{"compound": "fcc Cu Σ5(310)[001] symmetric tilt grain boundary with substitutional Ag", "system": "boundary decorated with one Ag atom per 0.20 nm², elongated along its normal at 0 K with the cross-section held fixed, bicrystal cell of 40 sites, smallest width 3.6 Å, interboundary distance 12 Å", "method": "r2SCAN", "mean transverse (lateral) stress at maximum normal stress, positive in tension [GPa]": 11.1, "τb at peak σn [GPa]": 0.0}